Within r2SCAN, the tetragonal CaN₂ (101) surface (space group I4/mmm, tetragonal) (top layer a half layer of N, then a half layer of N and Ca) is found to have an outward relaxation of surface N atoms relative to the slab center of -0.22 Å.